Simulation summary

Formula & Case & Functional & Remark & Distance from Fe to its nearest atom [Å] \\
\hline
interstitial Fe in a-SiCN:H with 39 at.% H & charge state +1, averaged over the lowest-energy site in each cell & r2SCAN & this method missed its lab check; the glass is a bond-switching model & 1.86 \\